SOGGA11 run on MoZn3 in Pm-3m, no. 221, neutral Zn-site vacancy, 32-atom supercell, Zn-rich conditions (remark: doubtful) finished: formation energy = 1.42 eV
r²SCAN run on Zr2MnPt9 in P4/mmm, no. 123, neutral C interstitial, pure-element reservoirs, 24-atom supercell finished: formation energy = 2.89 eV
HSE06 run on SnPtGe in F-43m, no. 216, neutral Sn-site vacancy, pure-element reservoirs, 24-atom supercell (remark: doubtful: it includes the strain energy of another functional's geometry) finished: formation energy = 1.14 eV
AM05 run on La2ZrO5 in Cmcm, no. 63, neutral Li interstitial, pure-element reservoirs, 32-atom supercell (remark: doubtful: it includes the strain energy of another functional's geometry) finished: formation energy = 0.41 eV
PBEsol run on Mg3Ga in Pmmn, no. 59, neutral Mg-site vacancy (site 1 of 2), 32-atom supercell, Ga-rich conditions (remark: doubtful: the cell, or its vacuum, may be too small for this result) finished: formation energy = 0.13 eV
PBEsol run on Au8Al in C2/m, no. 12, neutral Au-site vacancy (site 1 of 3), 27-atom supercell, Au-rich conditions finished: formation energy = 0.55 eV
PET-MAD-S 1.6 (machine-learned potential) run on Pd3Au13 in Amm2, no. 38, neutral Au-site vacancy (site 1 of 7), 32-atom supercell, Pd-rich conditions finished: formation energy = 0.68 eV
r²SCAN run on Mg5Cd3S8 in P-4, neutral Mg interstitial, 32-atom cell, from the pure elements finished: formation energy = 1.98 eV
PBEsol run on Zr4P3S in R-3m, no. 166, neutral P on the S site, pure-element reservoirs, 32-atom supercell finished: formation energy = 0.26 eV
OFR2 run on Hf3Rh4In in R-3m, no. 166, neutral Rh-site vacancy (8-fold site), pure-element reservoirs, 32-atom supercell (remark: doubtful: it includes the strain energy of another functional's geometry) finished: formation energy = 1.53 eV
r²SCAN run on SnGeSe4 in P-42c, no. 112, neutral Ge-site vacancy, pure-element reservoirs, 24-atom supercell finished: formation energy = 1.49 eV
HSE06 run on Y5Ir2Sb in Fmmm, no. 69, neutral Ir on the Sb site, pure-element reservoirs, 32-atom supercell (remark: doubtful: it includes the strain energy of another functional's geometry) finished: formation energy = 1.27 eV
SG4 run on Mg2Y2Cu in C2/c, no. 15, neutral Cu on the Y site, pure-element reservoirs, 30-atom supercell (remark: doubtful: it includes the strain energy of another functional's geometry) finished: formation energy = 1.18 eV
r²SCAN run on CaMn2NAs in Cmcm, neutral As vacancy, 30-atom cell, from the pure elements finished: formation energy = 3.40 eV
HSE06 run on In3Al3PAs5 in P1, no. 1, neutral interstitial Al, pure-element reservoirs, 36-atom supercell (remark: doubtful: it includes the strain energy of another functional's geometry) finished: formation energy = 3.62 eV
optB86b-vdW run on HfZr2MoC4 in R3m, neutral Zr-on-Hf antisite, 32-atom cell, from the pure elements (remark: doubtful: it includes the strain energy of another functional's geometry) finished: formation energy = 0.11 eV
r2SCAN+D4 run on Ga4As3Sb in I-42m, neutral Ga-on-As antisite (site 1 of 2), 40-atom cell, from the pure elements finished: formation energy = 2.14 eV
r²SCAN run on Mo3Rh5 in Amm2, neutral Rh-on-Mo antisite (site 3 of 3), 32-atom cell, Rh-rich finished: formation energy = -0.41 eV
MACE-MPA-0 (machine-learned potential) run on In6PAs2Sb3 in Cm, no. 8, neutral In-site vacancy (site 4 of 6), pure-element reservoirs, 24-atom supercell finished: formation energy = 1.88 eV
MACE-MPA-0 (machine-learned potential) run on Y2MnZrS6 in R3, no. 146, neutral Zr on the Y site (site 2 of 2), pure-element reservoirs, 30-atom supercell finished: formation energy = 1.35 eV
LDA run on Ti9ZnIn2 in P4/mmm, no. 123, neutral O interstitial, pure-element reservoirs, 24-atom supercell (remark: doubtful: it includes the strain energy of another functional's geometry) finished: formation energy = -6.43 eV
r2SCAN+SOC run on Ti5Hf2C2N5 in C2/m, no. 12, neutral Hf-site vacancy, pure-element reservoirs, 42-atom supercell (remark: doubtful: it includes the strain energy of another functional's geometry) finished: formation energy = 4.28 eV
HSE06 run on Zr3Ti3Au2 in Pmm2, neutral Zr vacancy (site 2 of 2), 32-atom cell, from the pure elements (remark: doubtful: it includes the strain energy of another functional's geometry) finished: formation energy = 2.04 eV
PBEsol run on NaBiF6 in R-3, no. 148, neutral F-site vacancy, pure-element reservoirs, 32-atom supercell (remark: doubtful: it relaxed to a cell whose proportions differ from the given one's by over 8%) finished: formation energy = 2.43 eV